Compound  Space group  Functional  Remark  Calculated band gap [eV]
Ta7Pt6  R-3m  HSE12s  -  0.00
Zn2MoO4  C2/c  TASK  doubtful: the cell may not be fully relaxed  0.93